First-principles data

1. tetragonal BaCoRuGe2 (barium cobalt ruthenium germanide) in No. 119: DFT-r2SCAN net magnetization 0.00 Bohr magnetons per atom
2. monoclinic CuSc2B4O10 in No. 14: DFT-r2SCAN net magnetization 0.00 Bohr magnetons per atom
3. MgCo4Ga3 in R-3m: DFT-r2SCAN net magnetization 0.00 Bohr magnetons per atom
4. maxwellite-type NaFe(SO4)F: r2SCAN+U net magnetization 0.00 Bohr magnetons per atom